Simulation summary

Crystal & Symmetry & Case & Theory & Remark & Result \\
\hline
InTlS & Cmcm, No. 63 & -1.6% (001) biaxial strain & DFT-r2SCAN & - & theoretical Eg 0.00 eV \\
Mg2HgZn2S5 & R3m & - & RS-DDH & - & theoretical lowest direct bandgap 2.514 eV \\
CuRuY & Imma, No. 74 & -1% (001) biaxial strain & DFT-HSE06 & - & atomic volume 16.9 A^3/atom \\
PtBa2O4 & Pbam, No. 55 & - & DFT-PBEsol & without LO-TO splitting & top zone-centre optical mode 559 cm⁻¹ \\
Sr6ZrO8 & Fm-3m & - & DFT-HSE06 & - & electron band mass 0.51 m0 \\
SnWS2Se2 & P-3m1, No. 164 & - & rVV10 & - & DOS within ~0.2 eV of EF 0.302 states/eV per atom; Voigt–Reuss–Hill shear modulus 23.54 GPa; E_Hill 59.39 GPa; c11 119.3 GPa; c12 33.05 GPa; c13 19.29 GPa \\
ordered AgInTe0.5Se1.5 & C2, No. 5 & - & r²SCAN+D3(BJ) & - & atomic volume 29.0 A^3/atom \\
ZnBe2SSe2 & Cmc21, No. 36 & - & HSE12 & - & theoretical lowest direct bandgap 4.764 eV \\
CoTa4Si & I422, No. 97 & - & PET-OMat-S (machine-learned potential) & - & Voigt–Reuss–Hill shear modulus 87.98 GPa; E_Hill 231.3 GPa; c11 321.7 GPa; c12 147.9 GPa; c13 156.9 GPa; c33 306.8 GPa \\
Sn4C5 & I4/m & - & DFT-PBEsol & - & atomic volume 14.3 A^3/atom \\
Cd3In2GaSb3S3 & Cm & - & BEEF-vdW & - & theoretical Eg 0.00 eV \\
InCd2AuSe4 & Cm, No. 8 & - & DFT-r2SCAN & - & avg. NN distance at the Au site (4 neighbors) 2.700 Å \\
InCsF2Cl2 & P4/mmm, No. 123 & - & DFT-PBEsol & - & frequency of the lowest Γ-point optical mode (negative values denote imaginary frequencies) 47.76 cm⁻¹; average high-frequency dielectric constant 2.765; absorption edge at α = 10 μm⁻¹ 4.860 eV; R at 589 nm 7.612 %; refractive index n (λ = 589 nm) 1.762; optical constant k at λ = 589 nm 0.000 \\
Th2NAsO & P3m1, No. 156 & +0.5% (0001) biaxial strain & DFT-PBEsol & - & atomic volume 19.5 A^3/atom \\
CdRb2Cs2P2 & R-3m, No. 166 & - & SCAN & - & hole conductivity effective mass (directional harmonic mean) 1.387 m0 \\
Al3BP3As & Pmm2, No. 25 & - & DFT-HSE06 & - & theoretical Eg 1.42 eV \\
IrGe2 & Pnnm, No. 58 & - & DFT-HSE06 & - & atomic volume 17.0 A^3/atom \\
Ga2ZrGe & I4/mmm, No. 139 & - & DFT-r2SCAN & - & E_f -0.42 eV atom⁻¹ \\
AlNi4PdP & P4/mmm, No. 123 & - & vdW-DF3-opt1 & - & DOS within ~0.2 eV of EF 0.188 states/eV per atom \\
SnPd5As & P4/mmm, No. 123 & - & vdW-DF-C09 & doubtful: it includes the strain energy of another functional's geometry & E_f -0.42 eV atom⁻¹ \\
Cs4TeHI & I4mm, No. 107 & - & rev-vdW-DF2 & - & E_f -1.05 eV atom⁻¹ \\
CuMo & P63/mmc, No. 194 & - & DFT-r2SCAN & - & product of resistivity and electron mean free path in the ab plane 8.385 10⁻¹⁶ Ω m²; c-axis resistivity scaling figure of merit (ρ0λ) 7.292 10⁻¹⁶ Ω m² \\
Al5CoTaTi & P4/mmm, No. 123 & - & DFT-PBEsol & not the ground state & DOS within ~0.2 eV of EF 0.783 states/eV per atom; spin polarisation in the vicinity of the Fermi level -10.11 %; Voigt–Reuss–Hill shear modulus 76.50 GPa; E_Hill 190.5 GPa; c11 194.3 GPa; c12 112.5 GPa \\
RuRhTa & P63/mmc, No. 194 & - & DFT-r2SCAN & without LO-TO splitting & top zone-centre optical mode 248 cm⁻¹ \\
TiLi2Cs2Te4 & C222, No. 21 & - & DFT-r2SCAN & - & E_f -1.21 eV atom⁻¹ \\
Al2Co3V & P4/mmm, No. 123 & uniaxial [001] strain of +1.2% & DFT-r2SCAN & - & DOS within ~0.2 eV of EF 0.554 states/eV per atom; spin polarisation in the vicinity of the Fermi level 74.85 %; largest atomic spin magnetic moment 1.066 Bohr magnetons; E_strain 0.579 meV per atom; uniaxial stress (tension positive) 1.558 GPa \\
InRhPtSc & F-43m, No. 216 & - & DFT (LDA) & - & atomic volume 16.2 A^3/atom \\
ZnCu2SiS2Te2 & C2, No. 5 & - & DFT-PBEsol & without LO-TO splitting & top zone-centre optical mode 453 cm⁻¹ \\
Si2CGe & P63mc & -2.25% biaxial strain in the (0001) plane & DFT-PBEsol & - & room-temperature resistivity 36.9 μΩ-cm \\
Ti3N4 & R-3m, No. 166 & cell parameters taken from Zr3N4 & BEEF-vdW & without LO-TO splitting & top zone-centre optical mode 529 cm⁻¹ \\
InCuY2 & Fm-3m, No. 225 & - & DFT-HSE06 & - & frequency of the lowest Γ-point optical mode (negative values denote imaginary frequencies) 59.18 cm⁻¹ \\
Cu3KO2 & P-3m1, No. 164 & - & DFT-r2SCAN & - & theoretical lowest direct bandgap 1.659 eV \\